formula & symmetry & functional & result \\
\hline
Nb & Fm-3m & PBE & density of states N(E) averaged over approximately EF ± 0.2 eV 1.534 states/eV per atom; average vF 5.070 10⁵ m/s \\
Nb₃N₅ & Cmcm, no. 63 & PBEsol & electron effective mass 0.36 m_e \\